Computed values

Task: estimate the DFT (PBE) result for AuNiMn2Sb2 in No. 160.
Answer: lattice constant a 4.353 Å, c 21.65 Å, density ρ 8.537 g/cm³ and ⟨dNN⟩ 2.592 Å